First-principles data

Compound  Symmetry  System  Theory  Remark  Result
orthorhombic ordered AlAs₀.₈Sb₀.₂  Imm2, orthorhombic  neutral interstitial Li (Liᵢ), 30-atom cell, chemical potentials of the pure elements  SG4  -  E_f 0.09 eV
TiMnGaC  P63mc  neutral Mn interstitial, 32-atom cell  r²SCAN  doubtful  net μ_spin per cell 18.68 μ_B